Calculated properties

DD-PBE0 predicts that hydrogen interstitial (H_i) in low-density amorphous InGaZnO4, density 5.24 g/cc (mean over samples, Fermi level at the conduction band minimum, against ½H2) (remark: a learned potential made the glass; not checked against measurements) has a min. E_f over sites (charge state +1) of -0.45 eV and an energy of formation at the most favourable site (charge -1, only the hydride included at -1) of -0.16 eV.